Q: What does DFT (PBEsol) give for CuSn4 [Ccce, No. 68] (ε_[010] = -1%, uniaxial) (remark: doubtful)?
A: The strain energy per atom is 0.788 meV/atom.

Task: estimate the r2SCAN meta-GGA result for CdLaAg2 [R-3m, No. 166].
Answer: theoretical density 8.151 g cm⁻³, mean nearest-neighbor separation 2.970 Å and cell length a 4.880 Å